| compound | case | functional | remark | effective coordination number of Li | largest displacement of Li from its ideal site [Å] | largest displacement of F from its ideal site [Å] | largest displacement of O from its ideal site [Å] |
|---|---|---|---|---|---|---|---|
| rock-salt MgO with 2 Li for Mg and 2 F for O in 16 formula units | lowest arrangement found, stress-free, space group Fmmm | r²SCAN+rVV10 | not checked against measurements | 5.3 | 0.19 | 0.08 | 0.03 |